Computed values

21H-SiC [P3m1], (0001)-plane biaxial strain: -2% / HSE06 hybrid DFT / electron band mass: 0.49 m0; vs experiment: unstrained SiC (α, P63mc): electron mass = 0.6 m_e (averaged effective mass)